Q: What does PBEsol+DMFT give for Zn$_6$NbHf [P4/mmm]?
A: The maximum dynamically screened moment of a d shell in the paramagnetic state is 0.206 μ_B, the maximum short-time (τ = 0) d-shell moment is 1.779 μ_B and the quasi-particle mass in units of the bare band mass is 1.065.

Task: estimate the PBEsol+DMFT result for cubic perovskite FeBaO$_3$ (+2.4% strain along [111], no Poisson relaxation).
Answer: maximum dynamically screened moment of a d shell in the paramagnetic state 3.847 μ_B and maximum short-time (τ = 0) d-shell moment 3.998 μ_B